First-principles data

According to r²SCAN + spin-orbit coupling, Ba2LuS3Br in P4/nmm has a spin splitting of the valence band of 0.00 meV, an α (VB spin splitting) of 0.00 eV Å, a SOC-induced conduction-band spin splitting of 0.00 meV and a linear spin-splitting coefficient of the conduction band of 0.00 eV Å.